DFT results

Crystal & Case & Theory & Remark & log10(r_net / s⁻¹) per site at 150 °C, competing reactions neglected & log10(r_net / s⁻¹) per site at 250 °C, competing reactions neglected & log10(r_net / s⁻¹) per site at 350 °C, competing reactions neglected & log10(r_net / s⁻¹) per site at 450 °C, competing reactions neglected \\
\hline
amorphous SiO2 with 4.1 OH per nm² & reaction O-H* + SiMe2(nBu)(NMe2) → O-SiMe2(nBu)* + HNMe2 (SiMe2(nBu)(NMe2) = butyl(dimethylamino)dimethylsilane), 1.45 nm² cell, gas at 10 Pa & transition-state theory on HSE06-D3(BJ)//r2SCAN+rVV10 & r2SCAN+rVV10 missed its lab check on sticking probabilities; one patch of a glass that a learned potential made; the slab has a lower form; with estimated vibrations & 2.2 & 1.1 & 0.4 & -0.2 \\